| compound | space group | case | method | mean nearest-neighbour distance [Å] | slab thickness between the outermost nuclei [Å] | shortest nearest-neighbor distance [Å] |
|---|---|---|---|---|---|---|
| NaLaOSe | R3m | (11-20) surface, 8.0 Å film | DFT-PBE | 2.375 | 7.063 | 2.174 |
| ScNbGa2Sb2 | Amm2 | (010) surface, 5.9 Å film | DFT-PBEsol | 2.787 | 4.288 | 2.706 |